| formula | symmetry | case | method | remark | result |
|---|---|---|---|---|---|
| In3B2P2As3 | Cm | - | BEEF-vdW | - | mean density of states in a window of roughly ±0.4 eV centred on E<sub>F</sub> 0.058 states/eV per atom |
| LaPdGeN | P4/nmm, #129 | C substitutional on N (C<sub>N</sub>), 1/8 substitution | PBEsol | - | mean density of states in a window of roughly ±0.4 eV centred on E<sub>F</sub> 0.370 states/eV per atom |
| CaCu5-type LaNi5 | P6/mmm | Zn substituting for Ni (6-fold site), 10% Zn | LDA | - | mean density of states in a window of roughly ±0.4 eV centred on E<sub>F</sub> 1.039 states/eV per atom; net μ<sub>spin</sub> per cell 0.002 μ_B; largest on-site spin moment 0.001 μ_B; near-E<sub>F</sub> spin polarization -6.59 % |
| Ca<sub>2</sub>Ir<sub>2</sub>GaSi (calcium iridium gallium silicide) | P4mm, #99 | - | r2SCAN+SOC | - | mean density of states in a window of roughly ±0.4 eV centred on E<sub>F</sub> 0.388 states/eV per atom |
| Pt2Si | I4/mmm | Pb substituting for Pt, 1 in 16 | r2SCAN | - | mean density of states in a window of roughly ±0.4 eV centred on E<sub>F</sub> 0.337 states/eV per atom |
| intermetallic RhCu<sub>3</sub> | I4/mmm, #139 | Ag substitutional on Cu (Ag<sub>Cu</sub>) (site 1 of 2), 1/24 substitution | HSE06 | - | mean density of states in a window of roughly ±0.4 eV centred on E<sub>F</sub> 0.354 states/eV per atom |
| HfZr<sub>5</sub>AlAs<sub>2</sub> (hafnium zirconium aluminum arsenide) | Amm2, #38 | - | HSE06 | - | mean density of states in a window of roughly ±0.4 eV centred on E<sub>F</sub> 0.283 states/eV per atom; mixing enthalpy with respect to P-62m Zr<sub>6</sub>AlAs<sub>2</sub> and P-62m Hf<sub>6</sub>AlAs<sub>2</sub> 13.19 meV per atom |
| Ti<sub>2</sub>As (titanium arsenide) | P31m, #157 | Zr substitutional on Ti (Zr<sub>Ti</sub>) (12-fold site), 1/18 substitution | HSE06 | - | mean density of states in a window of roughly ±0.4 eV centred on E<sub>F</sub> 0.653 states/eV per atom |
| intermetallic Sc<sub>2</sub>TiGa<sub>9</sub> | P4/mmm, #123 | - | r2SCAN+D3(BJ) | - | mean density of states in a window of roughly ±0.4 eV centred on E<sub>F</sub> 0.366 states/eV per atom |
| Ga<sub>6</sub>Al<sub>2</sub>N<sub>5</sub>P<sub>3</sub> | Cm, #8 | - | PBEsol | - | mean density of states in a window of roughly ±0.4 eV centred on E<sub>F</sub> 0.040 states/eV per atom |
| intermetallic Pt<sub>5</sub>Cu<sub>6</sub> | P1, #1 | - | HSE06 | - | mean density of states in a window of roughly ±0.4 eV centred on E<sub>F</sub> 0.426 states/eV per atom |
| Sc<sub>2</sub>InSe (scandium indium selenide) | P6<sub>3</sub>/mmc, #194 | Cd substitutional on In (Cd<sub>In</sub>), 1/8 substitution | r2SCAN | - | mean density of states in a window of roughly ±0.4 eV centred on E<sub>F</sub> 0.575 states/eV per atom |
| intermetallic HfZr<sub>5</sub>Ru<sub>4</sub> | P4/mmm, #123 | - | LDA | - | mean density of states in a window of roughly ±0.4 eV centred on E<sub>F</sub> 0.641 states/eV per atom |
| rock salt ScS | - | - | HSE06 | - | mean density of states in a window of roughly ±0.4 eV centred on E<sub>F</sub> 0.400 states/eV per atom |
| intermetallic Co<sub>2</sub>PtNi<sub>8</sub> | C2/m, #12 | - | PBEsol | - | mean density of states in a window of roughly ±0.4 eV centred on E<sub>F</sub> 1.294 states/eV per atom; near-E<sub>F</sub> spin polarization -59.94 %; G<sub>VRH</sub> 110.6 GPa; VRH Young's modulus 287.1 GPa; largest on-site spin moment 1.778 μ_B; polycrystalline Poisson's ratio ν (Hill average) 0.298 |
| SnGe<sub>4</sub>C | Cm, #8 | In substitutional on Ge (In<sub>Ge</sub>) (next to 1 C), 12.5% In doping | PBEsol | - | mean density of states in a window of roughly ±0.4 eV centred on E<sub>F</sub> 0.227 states/eV per atom |
| intermetallic Mg<sub>2</sub>Sc<sub>2</sub>Pt<sub>3</sub> | R-3m, #166 | neutral Pt-on-Sc antisite defect (Pt<sub>Sc</sub>), 49-site supercell | r2SCAN+SOC | - | mean density of states in a window of roughly ±0.4 eV centred on E<sub>F</sub> 0.425 states/eV per atom |
| Ca2MnV2O8 | C2/m | - | PBEsol | - | mean density of states in a window of roughly ±0.4 eV centred on E<sub>F</sub> 0.354 states/eV per atom; near-E<sub>F</sub> spin polarization 24.07 %; G<sub>VRH</sub> 56.39 GPa; VRH Young's modulus 148.9 GPa; maximum phonon frequency at Γ (simulation cell) 694.5 cm^-1; largest on-site spin moment 2.590 μ_B |
| 9R-BaRuO<sub>3</sub> | - | - | optPBE-vdW | - | mean density of states in a window of roughly ±0.4 eV centred on E<sub>F</sub> 0.611 states/eV per atom |
| intermetallic VRh<sub>7</sub> | Fm-3m, #225 | neutral Rh-on-vanadium antisite defect (Rh<sub>V</sub>), 32-site supercell | HSE06 | - | mean density of states in a window of roughly ±0.4 eV centred on E<sub>F</sub> 0.803 states/eV per atom |
| Cu<sub>5</sub>O<sub>8</sub> (copper oxide) | F-43m, #216 | - | r2SCAN | doubtful | mean density of states in a window of roughly ±0.4 eV centred on E<sub>F</sub> 0.497 states/eV per atom; near-E<sub>F</sub> spin polarization 87.74 %; G<sub>VRH</sub> 37.47 GPa; VRH Young's modulus 102.7 GPa; c<sub>11</sub> 162.9 GPa; c<sub>12</sub> 117.7 GPa |
| Ti2VCN2 | I4mm | O substituting for C, 1 in 5 | r2SCAN+rVV10 | - | mean density of states in a window of roughly ±0.4 eV centred on E<sub>F</sub> 0.430 states/eV per atom; near-E<sub>F</sub> spin polarization 21.45 %; net μ<sub>spin</sub> per cell 5.895 μ_B; largest on-site spin moment 1.346 μ_B |
| Zr10FeSb5 | C2 | neutral Zr vacancy (15-fold site), 32-atom cell | BEEF-vdW | - | mean density of states in a window of roughly ±0.4 eV centred on E<sub>F</sub> 0.917 states/eV per atom; near-E<sub>F</sub> spin polarization -0.19 %; net μ<sub>spin</sub> per cell 3.652 μ_B; largest on-site spin moment 2.134 μ_B |
| Cs<sub>4</sub>O<sub>5</sub>At | I4, #79 | neutral O vacancy (V<sub>O</sub>) (site 2 of 2), 30-site supercell | r2SCAN | doubtful: the average over energy may be far from the value at the Fermi level itself, and can even change the other way | mean density of states in a window of roughly ±0.4 eV centred on E<sub>F</sub> 0.194 states/eV per atom |